DFT results

formula & system & theory & remark & core-level Al 2p3/2 binding energy (from the vacuum level of the adsorbate-free surface, calibrated to one measured line) [eV] \\
\hline
hydroxylated α-Al$_{2}$O$_{3}$(0001) surface with 5.1 terminal and 5.1 bridging OH groups per nm² & surface Al atom (bonded to 3 O, and to Cl of the adsorbate; 1.7 Å below the adsorbate-free surface's top heavy atom) beside reacted SiMe3Cl (split into C3H9Si (on O) and Cl (on Al)), coverage 0.73 per nm² & PBEsol ΔSCF on r2SCAN+rVV10 geometries & its lab check passed, but had no case like this; its calibration, in a metal, may not carry over; other products may be lower & 79.81 \\
AlN (10$\bar{1}$0) face with all top aluminum sites singly occupied by OH and all top nitrogen sites singly occupied by hydrogen & Al atom (bonded to 2 C and Cl, and to O of the surface) of intact adsorbed AlMe2Cl, coverage 1.08 per nm² & PBEsol ΔSCF on r2SCAN+rVV10 geometries & its lab check passed, but had no case like this; the surface is metastable, as it has a lower form; its calibration, in a metal, may not carry over & 77.78 \\